Computed values

Compound & Symmetry & Case & Theory & Mass per unit volume [g/cm^3] & Average distance from each atom to its closest neighbor [Å] & Lattice parameter a [Å] & c lattice constant [Å] & Sc–neighbour distance averaged over the 11 closest atoms [Å] & Zr–neighbour distance averaged over the 11 closest atoms [Å] \\
\hline
AlScZr & P3m1, #156 & 4 + 4 superlattice & r²SCAN & 4.313 & 2.882 & 4.890 & 12.13 & 3.133 & 3.105 \\